formula & system & theory & remark & result \\
\hline
gas-phase dissociative ionization e⁻ + MoCp2Cl2 → MoCp2Cl + Cl⁺ + 2 e⁻ & - & ωB97M-V//ωB97X-D3(BJ) & not checked against measurements & thermodynamic energy threshold E$_{thr}$ at 0 K 15.81 eV \\
amorphous indium gallium zinc oxide with an atomic ratio of In:Ga:Zn = 4:2:3 & In atom (bonded to 6 O; 3.41 Å from the defect) at an O vacancy holding one H (charge +1; as H on metal; the missing O was bonded to 2 In and 1 Ga; nearest metals Ga at 1.6 Å, In at 2.1 Å, In at 2.9 Å, In at 3.1 Å and Ga at 3.2 Å) & LAK on r2SCAN geometries & such values missed their lab check, which had only other elements; a learned potential made the glass & ¹¹⁵In nuclear quadrupole coupling constant (C_Q) 110 MHz \\